{"formula": "orthorhombic Ag2SeSiTe2", "sg": "#36", "case": "-0.8% biaxial strain in the (100) plane", "xc": "HSE06", "computed smallest direct gap [eV]": 1.491}
{"formula": "rhombohedral Br2Pb2Se", "sg": "#166", "case": "-3.6% uniaxial strain along [1-100]", "xc": "Hartree-Fock", "computed smallest direct gap [eV]": 6.953}
{"formula": "monoclinic C8H10P2", "sg": "#14", "xc": "M06-SX", "computed smallest direct gap [eV]": 4.879}
{"formula": "triclinic C52H46O4", "sg": "#2", "xc": "rVV10", "remark": "doubtful: the cell isn't fully relaxed", "computed smallest direct gap [eV]": 1.864}